Within PBE-D3, SiH2Cl2 at T = 200 °C is found to have a TS energy on the oxide surface of 0.39 eV, a surface reaction energy on oxide of -0.26 eV, a log10 of the selectivity ratio in favor of oxide of -4.72 and a log₁₀ of the saturation dose for coating the hole, in Pa·s of 1.54.
The (112) surface of ErPt2Si2 (I4/mmm) was studied in r2SCAN, where its surface energy per unit area equals 1.4 J/m².
ZnIn2Te2O10 (P42/mnm) was studied in r2SCAN, where its net magnetic moment μ equals 0.0 Bohr magnetons per atom.
Within r2SCAN, Sr2Pt2H (P-6m2) is found to have a ΔE_f of -0.8 eV/atom.
Hf11GaN12 (P-62m, hexagonal) was studied in r2SCAN, for its lowest face, where its E_surf equals 0.73 J/m² and its work function equals 5.76 eV.
Within PBE, Au2Be (I4/mmm) is found to have a calculated density of 15.25 g/cm³, a formation energy ΔE_cp relative to the most competing phases of -44 meV per atom, an E_coh of 3.41 eV/atom and a density of states at the Fermi energy of 0.25 per eV per atom.
Within r2SCAN, SnAgY (P6_3mc, hexagonal) is found to have a calculated density of 7.34 g/cm³, a formation energy ΔE_cp relative to the most competing phases of -83 meV per atom, an E_coh of 4.08 eV/atom and a density of states at the Fermi energy of 0.13 per eV per atom.
Within r2SCAN, Mg2ScSbO6 (R3) is found to have a calculated density of 4.71 g/cm³, a formation energy ΔE_cp relative to the most competing phases of -4 meV per atom and an E_coh of 5.45 eV/atom.
GaP:Be ([Be] = 10^17.1 cm⁻³, growth temperature 1000 °C, anion share 0.69) was studied in r2SCAN, where its log₁₀(p/cm⁻³) equals 17.07, its compensating charge density (log10 of the value in cm⁻³) equals 13.23 and its dopant supersaturation equals -1.22 eV.
Si: the Si(001) surface with 1 C, 1 O and 2 H added, and 1 Si removed, structure 50f672 was studied in r2SCAN, where its energy relative to the initial configuration equals -5.05 eV.
Within HSE06, lithium hexafluorotitanate (Li2TiF6) (P-31m, trigonal) is found to have a calculated energy gap of 6.9 eV.
Within r2SCAN, A15 Nb3Si is found to have a calculated density of 7.69 g/cm³, a formation energy ΔE_cp relative to the most competing phases of 85 meV per atom, an E_coh of 6.40 eV/atom and a density of states at the Fermi energy of 1.30 per eV per atom. When Nb3Si (hexagonal) is measured, the density is 7.8 g/cm³.
Within PBE, the −1%-strained F–Si–NH–Si(O)(O)–NH2 dimer is found to have a strain and steric energy of 0.26 eV per dimer and an ionisation energy I of 4.35 eV.
The (001) facet of GaZrSb (P4/nmm, tetragonal) was studied in r2SCAN, where its WF equals 4.3 eV.
Within LDA, Al3CuRu2 (P4/mmm, tetragonal) is found to have a calculated density of 7.51 g/cm³ and a density of states at the Fermi energy of 0.32 per eV per atom.
Within r2SCAN, the (011) facet of LuNdO2Se (Pnnm, orthorhombic) (remark: 4f levels left out) is found to have an ionization potential (IP) of 5.2 eV.
The (110) surface of PtIrBrCl7 (C222) was studied in r2SCAN+rVV10 (remark: may be polar), where its surface energy per unit area equals 0.4 J/m².
Within r2SCAN+rVV10, LiMgPdSb (F-43m) is found to have a volume of 18 Å^3/atom.
Within r2SCAN, Y2CaSe4 (Imma, orthorhombic) is found to have a volume of 28 Å^3/atom.
TiN: the TiN(001) surface with 1 Al and 2 H added, structure c121c7 was studied in PBEsol, where its energy relative to the initial configuration equals -7.21 eV.
rutile MgF2 (P42/mnm) was studied in r2SCAN, where its Debye sound velocity equals 4.56 km/s, its maximum sound velocity over all directions equals 8.34 km/s, its min. single-crystal sound speed (all directions) equals 2.76 km/s, its polycrystalline specific acoustic impedance ρv_L equals 23.8 MRayl and its Cahill minimum thermal conductivity κ_min at room temperature equals 1.39 W/m-K.
CdIr2Y2 (Immm, orthorhombic) was studied in r2SCAN, where its ΔE_f equals -0.8 eV/atom.
Within r2SCAN, ordered CuIn0.5Al0.5O2 (C2/c, monoclinic) is found to have a ΔE_f of -1.8 eV/atom.
LaAlSi (P-6m2) was studied in r2SCAN, where its ΔE_f equals -0.7 eV/atom.
YSbTe (I4/mmm, tetragonal) was studied in r2SCAN+rVV10, where its net magnetic moment μ equals 0.0 Bohr magnetons per atom.
cotunnite-type SrH2 (Pnma) was studied in r2SCAN, where its calculated E_g^dir equals 4.36 eV.
Within HSE06+D3, zirconium nitride fluoride (ZrNF) (P2_1/c, monoclinic) is found to have a net magnetic moment μ of 0.0 Bohr magnetons per atom.
LaScPt (I4/mmm) was studied in r2SCAN, where its ΔE_f equals -1.0 eV/atom.
strontium hexafluorosilicate (SrSiF6) (R-3, rhombohedral) was studied in r2SCAN, where its volume equals 14 Å^3/atom.
Within r2SCAN, KInO2 (R-3m) is found to have a hydrogenic donor binding energy of 63.84 meV, an effective donor Bohr radius a_D of 11.8 angstrom and a static dielectric constant for point-charge screening of 9.6.
Within PBEsol line-up and work functions (HSE06 valence edge cancels), Au/MgS(1 ML)/InP(110) is found to have a Schottky barrier pinning factor (S) of 0.49.
BiLa2I2 (R-3m, rhombohedral) was studied in r2SCAN+rVV10, where its calculated energy gap equals 0.0 eV.